First-principles data

When the reaction cyclo[CCCHCHCHCH]* → cyclo[CCCCHCHCH]* + H* on Mo(321) is calculated with RPBE//rev-vdW-DF2, the E_a from the adsorbed reactant is 0.98 eV. When gaseous SbCl5⁺ (doublet, cation of: antimony pentachloride) is calculated with ωB97X-D3(BJ), the zero-point vibrational energy is 0.164 eV, the lowest harmonic vibrational frequency is 41 1/cm and the highest normal-mode frequency (harmonic) is 470 1/cm. We ran rev-vdW-DF2//r2SCAN+rVV10 on SiBr₄/hydroxylated anatase TiO₂(001), terminal OH density 4.7 nm⁻² (0.78 intact molecules per nm²) (remark: not checked against measurements; the real surface's reconstruction is left out) and found that its adsorption energy, defined as E(adsorbate/surface) − E(surface) − E(free adsorbate) is -0.33 eV. We ran PBEsol ΔSCF on r2SCAN geometries on the C_Si–P_Si pair in 4H-silicon carbide (4H polytype, charge +1, on the Si site with 4 C at 1.88 to 1.89 Å, atom: Si with 4 C at 1.88 to 1.95 Å, 3.1 Å from the defect) (remark: such values missed their lab check; the frozen core may make Si's shifts 10 to 20% too large) and found that its Si 2p BE shift referenced to the same crystallographic site in the pristine host is 0.51 eV and its Si 2p core-level shift with respect to the site-averaged pristine bulk value is 0.49 eV. When an ordered monolayer of the phosphonic acid C10H6F17O3P (R-PO(OH)2 → RPO3H* + ½ H2, R = 1H,1H,2H,2H-perfluorodecyl) on bare Au(111) (2.29 molecules per nm², 1 per cell) is calculated with rev-vdW-DF2 (remark: this kind of calculation missed its lab check; without the herringbone reconstruction), the molecular layer thickness, taken as the vertical distance from the uncoated surface's top atom to the layer's top atom, H not counted is 11.6 Å. We ran B2GP-PLYP-D3(BJ)//ωB97X-D3(BJ) on gaseous ZrCl4(CO) (name: carbonyltetrachlorozirconium) (remark: not checked against measurements) and found that its ionisation energy (vertical) is 11.54 eV, its IE_ad is 10.54 eV, its vertical first electron affinity is 1.11 eV, its EA (adiabatic) is 1.96 eV and its vertical photodetachment energy of the anion is 2.66 eV. When Si2H6 adsorbed on Si(100)-(2×1), with one OH and one H on each dimer, and every OH on the same side of the row (coverage 0.85 per nm², intact) is calculated with r2SCAN+rVV10 (remark: not checked against measurements; at best metastable, as a reacted form is lower in r2SCAN+rVV10), the adsorption energy, defined as E(adsorbate/surface) − E(surface) − E(free adsorbate) is -0.38 eV. We ran r2SCAN+rVV10 on the polar o-phase of ZrO₂ (space group Pca2_1) doped with Mo at 6.25% of cation sites and charge-balanced by vacancies on 3.12% of cation sites (zero stress, single Zr₂₉Mo₂O₆₄ SQS, homogeneous polarization switching via the tetragonal phase) (remark: not checked against measurements) and found that its ferroelectric switching barrier is 32.9 meV per formula unit, its reaction energy of polarization switching, E_final − E_initial, without dopant rearrangement is 5.4 meV per formula unit and its switched charge density along c divided by two (P_s) is 52.7 μC cm⁻². When the Cd_Al defect in α-alumina (space group R3̄c) (1×10²⁰ cm⁻³ of defects in the -1 charge state, neglecting phonon-carrier scattering) is calculated with PBEsol (partly with r2SCAN force constants) + T-matrix and Boltzmann transport (remark: the same calculation in r2SCAN missed its lab check on dopants that give free carriers; the defect's scattering is probably a little low), the defect contribution to the mean phonon scattering rate at 2 THz is 2.3 ns⁻¹, the defect contribution to the mean phonon scattering rate at 3 THz is 110 ns⁻¹, the defect contribution to the mean phonon scattering rate at 4 THz is 290 ns⁻¹, the defect contribution to the mean phonon scattering rate at 6 THz is 83 ns⁻¹, the defect contribution to the mean phonon scattering rate at 8 THz is 100 ns⁻¹ and the defect contribution to the mean phonon scattering rate at 12 THz is 160 ns⁻¹. When a Pca2_1 ZrO₂(001) ferroelectric capacitor with Co-terminated CoSi₂(001) electrodes under short-circuit boundary conditions (8 cation layers thick, fluorite-type CoSi₂ strained to match the film, abrupt interfaces, single domain, polarization relative to cubic fluorite) is calculated with LDA on r2SCAN+rVV10 geometries (remark: not checked against measurements), the out-of-plane electric field in the film (negative when opposite to the polarization) is 5.7 MV/cm. We ran rev-vdW-DF2 with spin-orbit coupling on a 5-layer stack of WS2 in AbA BcB CaC AbA BaB stacking (registry given bottom first, anions in caps) (remark: not checked against measurements) and found that its valence band maximum at the Γ point with respect to the top-surface vacuum level is -5.401 eV, its share of the VBM partial charge density in layer 1 from the bottom is 1 %, its share of the VBM partial charge density in layer 2 from the bottom is 11 %, its share of the VBM partial charge density in layer 3 from the bottom is 34 %, its share of the VBM partial charge density in layer 4 from the bottom is 42 % and its share of the VBM partial charge density in layer 5 from the bottom is 12 %. When the Se_P defect in cubic indium phosphide (space group F4̄3m) is calculated with DD-RSH-CAM (remark: this method missed its lab check), the max. stable charge state q is 1 e and the lowest value of q among the stable charge states is 0.00 e. We ran r2SCAN+rVV10 on antipolar orthorhombic (Pbca) ZrO2 with uncompensated vacancies on 6.25% of the O sites (stress-free, Zr32O60 cell) and found that its average Bader charge per Zr atom is 2.53 e and its average Bader charge per O atom is -1.35 e. We ran a collision-limit estimate on r2SCAN-D4//PBE0-D3(BJ) on the gas-phase reaction B(NiPr2)3 → B(NiPr2)2 + NiPr2 (remark: not checked against measurements) and found that its log10 of an upper bound on the high-pressure rate constant in s⁻¹ at 200 °C is -15.4, its log10 of an upper bound on the high-pressure rate constant in s⁻¹ at 300 °C is -8.8 and its log10 of an upper bound on the high-pressure rate constant in s⁻¹ at 400 °C is -4.1. When the reaction O-H* + MgCp2 → O-Mg(C5H5)* + CpH (first ligand exchange) on α-cristobalite SiO₂(101) with 4.9 single Si-OH groups per nm² (lateral cell area of 1.63 nm²) is calculated with RPBE//r2SCAN+rVV10 (remark: r2SCAN+rVV10 missed its lab check on barriers), the barrier height referenced to the adsorbed state is 0.31 eV, the ΔE‡ measured from the infinitely separated reactants is 0.57 eV, the barrier for the back reaction of the adsorbed products is 0.64 eV and the energetic span δE, max(E_j − E_i) with state j after state i, desorption included is 0.57 eV. We ran rev-vdW-DF2 on TaH2 adsorbed on Si-terminated TaSi2(10-12) (remark: the surface itself rearranges) and found that its total net Bader charge summed over the adsorbate atoms is -0.07 e, its adsorption-induced work function shift Δφ for a surface area of 1.53 nm² per adsorbate is -0.27 eV and its largest harmonic frequency of the adsorbed species is 1303 1/cm.